Calculated properties

orthorhombic ordered Mg0.75Hg0.25O (space group Imm2, #44)
functional: MACE-MPA-0 (machine-learned potential)
formation enthalpy: -2.07 eV/atom

orthorhombic MgBe4S2Se3 (space group Imm2, #44)
functional: r2SCAN meta-GGA
formation enthalpy: -1.10 eV/atom

trigonal Cd2HgZnS4 (space group P3m1, #156)
functional: AM05
formation enthalpy: -0.50 eV/atom

rhombohedral Pt2Cu3 (space group R-3m, #166)
functional: MACE-MPA-0 (machine-learned potential)
formation enthalpy: -0.13 eV/atom

orthorhombic Zr3Ga (space group Pmmn, #59)
functional: r2SCAN+SOC
formation enthalpy: -0.31 eV/atom

orthorhombic MgRhCuGa (space group Pmmm, #47)
functional: r2SCAN+SOC
formation enthalpy: -0.40 eV/atom

hexagonal SrPt2Cd3 (space group P6/mmm, #191)
functional: r2SCAN meta-GGA
formation enthalpy: -0.52 eV/atom

monoclinic Ba4SiGeO4Se4 (space group Pm, #6)
functional: vdW-DF2
formation enthalpy: -2.22 eV/atom